First-principles data

According to TASK on r²SCAN geometries, In2O3 (Ia-3) with Si on 6.25% of the In sites (1.9×10²¹ cm⁻³) (periodic array of neutral dopants, site beside 6 O, at the undoped r2SCAN lattice, site symmetry -3, no spin-orbit coupling) (remark: not checked against measurements; another form is close in energy, and other methods may prefer it) has a shift on doping of the fourth-lowest level into which the valence band edge splits of 0.113 eV and a spectral weight of the fourth-lowest level into which the valence band edge splits of 22 %.
According to LAK on r²SCAN geometries, heavily doped InGaZnO4 (R3m) in which 3.1×10²¹ titanium atoms per cm³ replace 25% of the zinc atoms (ordered uncharged dopants in a crystal with separate gallium and zinc layers, r2SCAN-optimized lattice of the undoped material, spin-orbit effects ignored) (remark: not checked against measurements; dopant states pin the Fermi level, so the carrier count is an estimate; the valence band edge is ill-defined) has a shift on doping of the fourth-lowest level into which the valence band edge splits (majority spin) of -0.447 eV, a spectral weight of the fourth-lowest level into which the valence band edge splits (majority spin) of 41 %, a shift on doping of the fifth-lowest level into which the valence band edge splits (majority spin) of 5.423 eV and a spectral weight of the fifth-lowest level into which the valence band edge splits (majority spin) of 18 %.